Calculated properties

Calculations on Fm-3m TiC(100) on P-3m1 Ge2Sb2Te5(0001) with r2SCAN+rVV10 (remark: this method failed a lab check: work of separation) yield a work per unit area to separate the interface into two free surfaces of 0.45 J/m2.

With r2SCAN+rVV10, we obtain for Rh(111) on SrSnO3(001) (orthorhombic perovskite structure) (remark: the interface didn't stay intact; this method failed a lab check: a work of adhesion's change between two substrates) a reversible work per unit area to separate the interface into two free surfaces of 1.93 J/m2, an interfacial work of adhesion (bounded above by 2γ of the metal) of 1.93 J/m2 and a contact angle θ of 106 °.

With r2SCAN+rVV10, we obtain for a cubic TiC(100)/h-YInO3(10-10) junction (remark: this method failed a lab check: work of separation) a work per unit area to separate the interface into two free surfaces of 1.09 J/m2.

With r²SCAN, we obtain for Si0.9B0.1O1.95/ML WSe2 (remark: a learned potential made the glass; this method failed its lab check) a dielectric film density of 2.232 g/cm³ and an optical dielectric constant of the insulator of 2.149.

Calculations on W substituting for Mo at the MoSi2(110)/Si(001) interface (sheet concentration of 1.12×10¹⁴ atoms/cm²) with r²SCAN (remark: an idealized interface; this method failed its lab check) yield a ΦBn of 0.61 eV and a ΦBp of 0.17 eV.

With r2SCAN+rVV10, we obtain for a tetragonal ZnSnAs2(110)/cubic ZnSe(110) junction a reversible work per unit area to separate the interface into two free surfaces of 1.25 J/m2, a shortest cross-interface distance d_min of 2.39 Å and a potential step due to the interface dipole of -0.10 eV.

Calculations on monolayer Mo0.25W0.75Te2 stacked on monolayer In2Se3-oct with r2SCAN+rVV10 with HSE06 band edges (remark: unreliable, as it has next to no gap) yield a CBO (Mo0.25W0.75Te2 relative to In2Se3-oct) of 1.492 eV.

Calculations on a crystalline OsW/Al2O3 gate stack, with 7 interfacial O atoms per nm² with r²SCAN (remark: a learned potential made the glass; this method failed its lab check) yield an effective work function of 5.469 eV.

Calculations on a largely disordered Ni3Hf/ZrO2 gate stack, with 4.5 interfacial O atoms per nm² with r²SCAN (remark: a learned potential made the glass; this method failed its lab check) yield an effective work function of 3.907 eV.

With r²SCAN, we obtain for BDyO3/GaN (remark: a learned potential made the glass) a dielectric film density of 5.754 g/cm³ and an optical dielectric constant of the insulator of 3.087.

With HSE06 with r2SCAN's spin-orbit shift, we obtain for monolayer PtTeS stacked on monolayer MoS2 a computed band gap Eg of MoS2 of 2.074 eV and a computed band gap Eg of PtTeS of 1.230 eV.

With r²SCAN, we obtain for Ga_Si substitutional impurity at the CoSi2(001)∥Si(001) interface, sevenfold-coordinated variant (sheet concentration of 1.69×10¹⁴ atoms/cm²) (remark: another sort of site lies lower; a nearly equal site gives another shift; an idealized interface; this method failed its lab check) an electron barrier change due to interface doping, ΦBn(doped) − ΦBn(clean) of 0.16 eV.

Calculations on the Au(001)/Al-terminated LiAlO2(101) interface with r2SCAN+rVV10 with HSE06 band edges yield an n-type Schottky barrier height of 3.81 eV.

Calculations on an orthorhombic Rh2O3(100)/rhombohedral Fe2O3(01-12) junction with r2SCAN+rVV10 yield a work per unit area to separate the interface into two free surfaces of 3.19 J/m2, a shortest film–substrate distance of 1.99 Å and an interfacial dipole shift of -0.41 eV.

With r2SCAN with HSE06 band edges, we obtain for Co3Al on amorphous Al2O3 (remark: a learned potential made the glass; doubtful) a p-type Schottky barrier height of 4.35 eV.

With r2SCAN+rVV10, we obtain for a CsCl-type NdHg(100)/tetragonal CdSiAs2(101) junction a shortest film–substrate distance of 2.64 Å and an interfacial dipole shift of -0.85 eV.

Calculations on Ta0.9Al0.1O2.4/4H-SiC with dielectric-dependent PBE0 (remark: a learned potential made the glass) yield a computed band-gap energy of the gate insulator of 5.747 eV.

Calculations on an aragonite-type LaBO3(101)/orthorhombic SrCO3(101) junction with r2SCAN+rVV10 yield a work per unit area to separate the interface into two free surfaces of 1.60 J/m2, a shortest film–substrate distance of 2.50 Å and an interfacial dipole shift of 0.11 eV.

Calculations on a cubic TiW(111) [bcc (111)]/hexagonal LaCu2(0001) junction with r2SCAN+rVV10 yield a work per unit area to separate the interface into two free surfaces of 4.26 J/m2, a shortest film–substrate distance of 2.53 Å and a ΔΦ (TiW relative to LaCu2) of -1.01 eV.

With HSE06 + SOC, we obtain for the InAlP (62.5% In)/In0.5625Al0.0625Ga0.375P heterojunction, strained to AlAs0.625Sb0.375 (001) a CBO (In0.5625Al0.0625Ga0.375P relative to In0.625Al0.375P) of -0.297 eV, a VBO (In0.625Al0.375P relative to In0.5625Al0.0625Ga0.375P) of -0.193 eV, a computed band gap Eg of In0.625Al0.375P of 2.008 eV and a computed band gap Eg of In0.5625Al0.0625Ga0.375P of 1.518 eV.

With r2SCAN+rVV10 with HSE06 band edges, we obtain for the Cu3Au(111)/HfSiO4(101) interface an n-type Schottky barrier height of 3.98 eV.

Calculations on trigonal GeO2(10-11) covered by orthorhombic TiSi(110) with r2SCAN+rVV10 with HSE06 band edges (remark: this method failed a lab check: a barrier's change between two metals on one substrate) yield an n-type Schottky barrier height of 0.38 eV and a p-type Schottky barrier height of 5.05 eV.

Calculations on a largely disordered HfIr/HfSiO4 gate stack, with 7 interfacial O atoms per nm² with r2SCAN with HSE06 band edges (remark: a learned potential made the glass; doubtful) yield a p-type Schottky barrier height of 4.653 eV.

Calculations on ErAs on ZnTe(001) with r2SCAN with HSE06 band edges (remark: this method failed a lab check: a barrier's change between two contacts on one III–V crystal; this method failed a lab check: a barrier's change between two nitrides or other such compounds on Si or Ge; 4f levels left out) yield an n-type Schottky barrier height of 0.85 eV and a p-type Schottky barrier height of 1.11 eV.